First-principles data

crystal & case & functional & remark & result \\
\hline
bare AlAs(001)-c(4×4) (β structure) & reaction Ga(C2H5)3(g) → Ga(C2H5)2* + C2H5* (dissociative adsorption) at the two atoms of one dimer (bare As and bare As), central dimer of the block, 1.28 nm² surface cell & rev-vdW-DF2//r2SCAN+rVV10 & r2SCAN+rVV10 missed its lab check on barriers; other bonds change too & backward reaction barrier 0.56 eV \\
low-density amorphous InGaZnO₄ (mass density 5.24 g/cm³) containing an O_i defect & averaged across sites & HISS & a learned potential made the glass; not checked against measurements; it may sooner change its charge at most sites; a lower hop is often missed & lowest single-hop barrier (charge 0, the O-O bond passes to another pair of O) 1.79 eV \\
(100) surface of Si₀.₅Ge₀.₅ whose dimers each carry OH on silicon and H on germanium, on alternate sides of the row & etch step (*GeH)(*Si)2Si(OH) + HF(g) + H2O(g) → (*Si)2SiF(OH) + *GeH2 + H2O(g) (HF breaking the Si-Ge dimer bond, with H2O as the proton's relay), initial coordination shell of Si: O at 1.66 Å, two Si at 2.35 and 2.36 Å, Ge at 2.47 Å, rupture of the 2.47 Å bond, supercell area 1.22 nm² & HSE06-D3(BJ)//r2SCAN+rVV10 with a ωB97M-V cluster correction & r2SCAN+rVV10 missed its lab check on barriers; one random arrangement of the alloy & barrier height ΔE‡ above the adsorbed pre-reaction complex 0.89 eV; saddle-point energy relative to the separated-reactant asymptote -0.24 eV; reverse barrier height measured from the adsorbed product state 1.62 eV; overall energy barrier (largest increase from any state to a subsequent one, including desorption) 0.89 eV \\
ZnEt2 adsorbed on bare monoclinic ZrO2(001) & coverage 0.93 per nm², intact & ωB97M-V//r2SCAN+rVV10 & not checked against measurements; the surface is metastable, as it has a lower form & electronic adsorption energy ΔE_ads, exothermic negative -1.89 eV \\
rhombohedral LaAlO₃ & Ti_Al defect, μ_tot(q = +1) = 0 μB, μ_tot(q = 0) = 1 μB & DD-r2SCAN & such barriers missed their lab check, and real ones can be far lower & Marcus electron-capture barrier, q = +1 0.14 eV \\
(2×1) reconstruction of clean Si(001) & band of the wag of SnH2 bonded to Ge (one mode per cell) at the reacting site after the step SnH4(g) → SnH3* + H* (at neighbouring atoms of two dimers in one row (bare Si and bare Ge)), cell area 2.4 nm² & DFT (PBEsol) & not checked against measurements; the product may have lower forms; rough, from few k-points & absolute IR intensity A per cell (E ∥ surface, both directions summed) 2100 km/mol \\
bare Ir(111) surface & Cl atom (in Cl3Ti; bonded to Ti) of the adsorbed product of the step TiCl4 → TiCl3* + Cl*, at a coverage of 0.98/nm² & PBEsol ΔSCF on r2SCAN+rVV10 geometries & its lab check passed, but had no case like this; the product may have lower forms & Cl 2p3/2 core-level binding energy (CLBE, Fermi-level reference, aligned to one measured peak) 198.14 eV \\
reaction NiCp2(g) + 10 HCOOH(g) → Ni(s) + 20 CO(g) + 15 H2(g) & - & r2SCAN+rVV10//rev-vdW-DF2 & this method missed its lab check, putting depositions too far uphill & ZPE-uncorrected reaction energy (electronic energies only) 24.81 eV; reaction free energy at 200 °C with each gas at 1 bar 4.97 eV; reaction free energy at 300 °C with each gas at 1 bar 1.66 eV; reaction free energy at 400 °C with each gas at 1 bar -1.67 eV \\